| crystal | symmetry | case | method | remark | C–N bond length at the defect [Å] |
|---|---|---|---|---|---|
| HfO2 | Pca21 | C on O's site next to N on O's site, charge +3, at a 3-fold site of O, C1 symmetry | HSE06 at r2SCAN's lattice | the structure may be metastable in r2SCAN | 1.276 |
| baddeleyite (zirconia) | - | N(O)-C(O) pair, defect charge +2, O site with CN = 3, C1 point symmetry | HSE06 at r2SCAN's lattice | - | 1.226 |